Computed values

formula; space group; functional; remark; enthalpy of formation [eV/atom]
MoNbS3Se; P3m1; PET-OMat-S (machine-learned potential); doubtful: it includes the strain energy of another functional's geometry; -0.85
Ca3Zn2O5; R-3m; r²SCAN; doubtful: it includes the strain energy of another functional's geometry; -2.49